Computed values

Calculations on Ruddlesden–Popper Sr₃Sn₂O₇ in Cmc2₁ with HSE06 yield a computed band gap E_g of 4.12 eV.
Calculations on monoclinic AlBS₃ in Cc with r²SCAN+rVV10 yield a computed band gap E_g of 2.85 eV.